{"compound": "α-quartz silica", "system": "nitrogen-for-oxygen substitution, charge -1, atom: O with 2 Si at 1.59 to 1.66 Å, 2.8 Å from the defect", "method": "HSE06 ΔSCF on r²SCAN geometries", "remark": "such values missed their lab check", "O 1s XPS chemical shift relative to the defect-free host [eV]": -1.51}
{"compound": "Si₀.₅Ge₀.₅(100)-(2×1) with one H per dimer atom, after adsorption of 0.8 HF per nm²", "system": "1.23 nm² slab cell", "method": "r²SCAN+rVV10", "remark": "a rebuilt layer, which a real surface needn't reach; one random arrangement of the alloy; this method missed its lab check on level shifts", "change in vacuum level on surface modification, aligned to the potential in the slab interior [eV]": 0.07}